DFT results

ordinary near-interfacial Si-Si bond in atomistic model 2 of SiO₂ on a Si(001) substrate, 1.9 Å into the Si from interface 1, total charge 0, reaction: Si-Si + NH3 → Si-NH2 + H-Si by HSE06 (remark: one path at one site in one model; an end point may not be fully relaxed; the path dips below its start; not checked against measurements) => energy of the reaction-path starting point relative to the neutral site and NH₃ at infinite separation 0.29 eV